Q: What does LDA give for CmPt$_{2}$ [Fd$\bar{3}$m] (remark: without LO-TO splitting)?
A: The top zone-centre optical mode is 239 cm-1.

Q: What does PET-MAD-S 1.6 (machine-learned potential) give for TaW$_{2}$Mo$_{13}$ [P4/mmm] (remark: without LO-TO splitting)?
A: The top zone-centre optical mode is 228 cm-1.

Task: estimate the GGA-PBEsol result for MnNi$_{2}$Al [P4/mmm] (remark: without LO-TO splitting).
Answer: top zone-centre optical mode 347 cm-1

Q: What does SevenNet-l3i5+D3(BJ) (machine-learned potential) give for BaSrZr2O6 [Pmm2] (remark: without LO-TO splitting)?
A: The top zone-centre optical mode is 744 cm-1.

Q: What does MACE-MPA-0 (machine-learned potential) give for BAl$_{6}$As$_{6}$Sb [R3m] (remark: without LO-TO splitting)?
A: The top zone-centre optical mode is 457 cm-1.

Q: What does rVV10 give for C$_{5}$H$_{5}$ClISb [P2$_{1}$/m] (remark: without LO-TO splitting)?
A: The top zone-centre optical mode is 3087 cm-1.

Task: estimate the MACE-MPA-0 (machine-learned potential) result for Pd2Sn [Cmc21] (remark: without LO-TO splitting).
Answer: top zone-centre optical mode 186 cm-1

Q: What does PET-OMat-S (machine-learned potential) give for La$_{5}$Cu$_{4}$Al [P4/mmm] (remark: without LO-TO splitting)?
A: The top zone-centre optical mode is 203 cm-1.